DFT results

rev-vdW-DF2 gives OH on the (321) surface of molybdenum precovered with 6.3 bromine atoms per nm² (cell cross-section 1.11 nm^2) a shortest bond from adsorbate O to surface Mo of 2.05 Å and a O-H bond length within the adsorbate of 0.97 Å.